Calculated properties

crystal  space group  system  method  result
ZrSiBr2F6  P-421m  -  r²SCAN  formation energy -3.06 eV per atom
Rh₂InGa  Fm3̄m, No. 225  -  r²SCAN  formation energy -0.56 eV per atom
LiMgHf₂HgB₇  P3̄m1, No. 164  -  r²SCAN  formation energy -0.62 eV per atom
Mn₂WSi  Fm3̄m, No. 225  -  r²SCAN  formation energy -0.13 eV per atom
KPt₅Ge₂  I4/mcm, No. 140  -  r²SCAN  volume 21.7 Å³ per atom
Fe2Co3  I4/mmm  dilute Cu solute  r²SCAN  heat of solution of Cu 0.64 eV; heat of solution of Cu at saturation 0.64 eV; change of volume by one atom of Cu 0.8 Å³; excess of the heat at saturation over that from the element 0.00 eV
TiNiRh₂  P4₂/mmc, No. 131  Va_Ti⁰ defect, Ti-rich  r²SCAN  formation energy 4.65 eV
delafossite CuCrO₂  -  -  r2SCAN+U  shear modulus 61 GPa; Young's modulus 165 GPa
FeAl₇Nb₈O₃₂  Pm, No. 6  -  r²SCAN  volume 11.9 Å³ per atom
MgMn₆Ge₆  Cmmm, No. 65  -  r²SCAN  density 6.69 g/cm³; energy above competing phases 57 meV/atom; cohesive energy 3.54 eV/atom; states at Fermi level 0.37 per eV per atom
Cs3Ir6Ge5Si  Imm2  -  r²SCAN  density 8.64 g/cm³; energy above competing phases 46 meV/atom; cohesive energy 4.94 eV/atom; states at Fermi level 0.53 per eV per atom
NaYPt₆Au₂B₂  P6/mmm, No. 191  -  r²SCAN  density 14.20 g/cm³; energy above competing phases 17 meV/atom; cohesive energy 5.50 eV/atom; states at Fermi level 0.23 per eV per atom